Q: What does PET-OMat-S (machine-learned potential) give for a neutral oxygen vacancy (site 3 of 3) in Ta2O5 [Cmmm] (28-atom supercell, Ta-rich conditions)?
A: The energy of formation is 2.35 eV.

Task: estimate the r²SCAN result for a neutral platinum vacancy in half-Heusler ScPtSb (24-atom simulation cell, with respect to the elemental phases).
Answer: energy of formation 2.43 eV

Q: What does PBEsol give for a neutral gallium vacancy (site 1 of 2) in β-Ga2Se3 [Cc] (30-atom supercell, Ga-rich conditions)?
A: The energy of formation is 2.91 eV.

Q: What does PBEsol give for a neutral lithium vacancy in LiC6 [P6/mmm] ((0001) biaxial strain ε = -3%, 42-atom cell, C-rich limit)?
A: The energy of formation is -0.01 eV.

Q: What does MACE-MPA-0 (machine-learned potential) give for a neutral oxygen vacancy (next to 3 Zr) in ordered Hf0.5Zr0.5O2 [C2/m] (36-atom simulation cell, with respect to the elemental phases)?
A: The energy of formation is 5.68 eV.

Q: What does LDA give for a neutral aluminum-on-copper antisite defect (13-fold site) in Ag2Cu2Al [I4mm] (25-atom simulation cell, with respect to the elemental phases) (remark: doubtful: it includes the strain energy of another functional's geometry)?
A: The energy of formation is -0.84 eV.

Q: What does PET-OMAD-S (machine-learned potential) give for a neutral Ru vacancy (next to 8 Al, 1 Cu and 5 Ru) in RuCuAl2 [Amm2] (24-atom cell, from the pure elements)?
A: The energy of formation is 1.86 eV.

Task: estimate the PBE result for the neutral tin self-interstitial in ordered Si0.5Sn0.5 [P3m1] (36-atom supercell, Si-rich conditions) (remark: doubtful).
Answer: energy of formation 2.09 eV